{"formula": "BaSn5", "sg": "P6/mmm", "xc": "LDA", "volume [Å³ per atom]": 28}
{"formula": "NaMn2AlTe4", "sg": "I-42m", "xc": "r2SCAN+rVV10", "bulk modulus [GPa]": 36}
{"formula": "monoclinic double perovskite Sr2CrSbO6", "sg": "C2/m", "xc": "r2SCAN+U", "energy of formation [eV per atom]": -2.6}
{"formula": "Cs3Tl2Cd2F13", "sg": "I4/mmm", "xc": "r2SCAN", "volume [Å³ per atom]": 17}